At the DFT-PBEsol level, orthorhombic titanium(III) oxide (space group Pbcn, no. 60) shows a total magnetic moment per atom of 0.00 μ_B/atom.
According to DFT-r2SCAN, Ta2Co2NiGe (space group Cmcm) has a total magnetic moment per atom of 0.00 μ_B/atom.
At the r²SCAN+D4 level, hexagonal zirconium trichloride (space group P-62m, no. 189) shows a total magnetic moment per atom of 0.00 μ_B/atom.
According to r²SCAN+rVV10, monoclinic Ba₃AsBr₃ (space group P2/m, no. 10) has a total magnetic moment per atom of 0.00 μ_B/atom.
According to DFT-PBE, ReC (space group Pm-3m) has a total magnetic moment per atom of 0.00 μ_B/atom.
According to r²SCAN+rVV10, monoclinic BeBaB₂O₅ (space group C2, no. 5) has a total magnetic moment per atom of 0.00 μ_B/atom.
According to DFT-r2SCAN, cubic Zn₂PtTi (space group F-43m, no. 216) has a total magnetic moment per atom of 0.00 μ_B/atom.
According to DFT-HSE06, tetragonal Hg₂Cu₂AsI₃ (space group P-4m2, no. 115) has a total magnetic moment per atom of 0.00 μ_B/atom.
According to r²SCAN+U, Li7Mn2O6F3 (space group R-3) (remark: the magnetic order is undecided) has a total magnetic moment per atom of 0.33 μ_B/atom.
At the DFT-r2SCAN level, tetragonal InKI₂ (space group P4/mmm, no. 123) shows a total magnetic moment per atom of 0.00 μ_B/atom.
According to r²SCAN+rVV10, rhombohedral PdBa₂ (space group R-3m, no. 166) has a total magnetic moment per atom of 0.00 μ_B/atom.
According to DFT-r2SCAN, orthorhombic Ga₂Cu₂YLi (space group Cmmm, no. 65) has a total magnetic moment per atom of 0.00 μ_B/atom.
Measurements on Fe3Si (D0_3, Fm-3m) find a saturation moment per atom of 1.27 μB (6.5 K, bulk, prepared at 800 C). At the DFT-r2SCAN level, cubic triiron silicide (space group Pm-3m, no. 221) shows a total magnetic moment per atom of 1.89 μ_B/atom.
According to PBE0, Li2Si3B2O10 (space group C2) has a total magnetic moment per atom of 0.00 μ_B/atom.
According to r²SCAN+rVV10, rock salt tin monophosphide (space group Fm-3m, no. 225) has a total magnetic moment per atom of 0.00 μ_B/atom.
According to DFT-r2SCAN, tetragonal AlIrOsB₂ (space group P4/nmm, no. 129) has a total magnetic moment per atom of 0.00 μ_B/atom.
According to r²SCAN+rVV10, tetragonal Hg₂BaNa₅ (space group P4/mmm, no. 123) has a total magnetic moment per atom of 0.00 μ_B/atom.
According to DFT-r2SCAN, tetragonal Zn₂Li (space group I4/mmm, no. 139) has a total magnetic moment per atom of 0.00 μ_B/atom.
According to DFT-r2SCAN, orthorhombic GaCaLi (space group Pnma, no. 62) has a total magnetic moment per atom of 0.00 μ_B/atom.
At the vdW-DF3-opt2 level, SrCa3Br4F4 (space group P4mm) shows a total magnetic moment per atom of 0.00 μ_B/atom.
According to r²SCAN+rVV10, hexagonal Bi₂Pt₂Ba₃I (space group P6₃/mmc, no. 194) has a total magnetic moment per atom of 0.00 μ_B/atom.
At the optB86b-vdW level, orthorhombic SnTlSeCl (space group Pmmn, no. 59) shows a total magnetic moment per atom of 0.00 μ_B/atom.
According to DFT-r2SCAN, LiAgF4 (space group C2/m) has a total magnetic moment per atom of 0.00 μ_B/atom.
According to DFT-PBEsol, orthorhombic Bi₂ZnBa₂ (space group Ibam, no. 72) has a total magnetic moment per atom of 0.00 μ_B/atom.